First-principles data

Formula  Symmetry  System  Functional  Remark  Harmonic average of the effective mass of holes over crystal directions [m0]
MgIn₂ZrN₄ (magnesium indium zirconium nitride)  No. 25  -  vdW-DF3-opt1  doubtful: the gap is so narrow that the bands may be inverted  0.733
C₁₀H₆S₂  No. 2  -  r2SCAN+D3(BJ)-ATM  doubtful  2.920
ZnN₆ (zinc nitride)  No. 5  at a pressure of 6 GPa  r2SCAN  doubtful  1.435
Al₂MgGeN₄  No. 121  -  PBEsol  doubtful  0.705